## trigonal K2Pb2AsSb (space group P3m1), (11-20)-oriented surface, 8.8 Å film
HISS results
computed smallest direct gap: 0.924 eV

## chalcopyrite CuAlS2, substitutional Pt impurity at the Al site, 1 in 8
r2SCAN results
remark: doubtful: the moment doesn't fit the electron count, so bands are partly filled on this k-mesh
net spin moment of the cell: 1.667 μB
largest spin moment on one atom: 0.510 μB